Calculated properties

## alpha-Al2O3 (space group R-3c), In on Al's site, charge +1, spin 1/2, about C1 symmetry, nucleus: O with 3 Al at 1.86 to 2.06 Å and 1 In at 2.37 Å, with the most spin
DD-PBE0 on HSE06 geometries results
isotropic part of the ¹⁷O hyperfine tensor: -53.3 MHz
¹⁷O anisotropic HFCC A_aniso (A∥ = A_iso + 2A_aniso): -89.3 MHz
oxygen-17 quadrupole coupling constant (QCC): -9.89 MHz
∫(ρ↑ − ρ↓) dV over the atom's Voronoi cell: 0.554 electrons

## gas-phase dissociative electron attachment e⁻ + AlMe3(CO) → AlMe3⁻ + CO
PBE0-D3(BJ)//ωB97X-D3(BJ) results
remark: not checked against measurements
thermodynamic threshold energy at 0 K: 0.35 eV